Calculated properties

K$_{2}$Cd$_{2}$W$_{2}$Te$_{4}$I$_{3}$Cl$_{3}$ (space group R3, rhombohedral) / r2SCAN+rVV10 / cell volume per atom: 30.4 Å3/atom